Within HISS, monoclinic Mn6Mo2VSi3 (C2/m, #12) is found to have a V/N of 11.3 Å³/atom.

Within HISS, trigonal MnLaSbO6 (P312, #149) (external pressure of 6 GPa) is found to have a largest on-site spin moment of 2.768 Bohr magnetons.